Within HSE06, Ca at the Mg position (CaMg) (site 1 of 2) in Mg3WPt12 [No. 123] (1-in-6 replacement) is found to have a ΔE_sub of 0.28 eV. Within HSE06, Si at the Cd position (SiCd) in Cu2CdSnTe4 [No. 121] (1-in-4 replacement) (remark: doubtful: it includes the strain energy of another functional's geometry) is found to have a ΔE_sub of 2.43 eV. Co at the Cr position (CoCr) in Ta3Mo4Cr [No. 123] (1-in-4 replacement) was studied in PBEsol, where its ΔE_sub equals 0.63 eV. Within HSE06, P at the Se position (PSe) (site 2 of 2) in La8GeSe7 [No. 139] (1-in-14 replacement) is found to have a ΔE_sub of 0.46 eV. Mg at the Ti position (MgTi) (6-fold site) in ε-TiO (1-in-18 replacement) was studied in SOGGA11 (remark: doubtful: it includes the strain energy of another functional's geometry), where its ΔE_sub equals 0.86 eV. Within SOGGA, Hf at the Sc position (HfSc) in ScNi2Ag [No. 123] (1-in-8 replacement) (remark: doubtful: it includes the strain energy of another functional's geometry) is found to have a ΔE_sub of 0.40 eV. Sc at the Hf position (ScHf) in HfNi2Cu [No. 139] (1-in-8 replacement) was studied in HSE06 (remark: doubtful: it includes the strain energy of another functional's geometry), where its ΔE_sub equals 0.06 eV. Within r²SCAN+rVV10, Bi at the Sc position (BiSc) in SrSc2O4 [No. 63] (1-in-12 replacement) is found to have a ΔE_sub of 7.17 eV. Within r2SCAN, Cd at the Ca position (CdCa) in SrCa3Rh [No. 166] (1-in-21 replacement) is found to have a ΔE_sub of 0.13 eV. Within HSE06, Au substituting for Sn in 4H-SnS2 [P63mc] (1 in 18) (remark: doubtful: it includes the strain energy of another functional's geometry) is found to have a ΔE_sub of 2.50 eV. Cd substituting for Hg (site 2 of 5) in Hg5ZnS6 [P3m1] (1 in 20) was studied in r²SCAN+D3(BJ), where its ΔE_sub equals -1.16 eV. Br at the Se position (BrSe) in a sheet of PtTa2S4Se2 (1-in-10 replacement) was studied in LDA (remark: doubtful: it includes the strain energy of another functional's geometry), where its ΔE_sub equals -0.37 eV.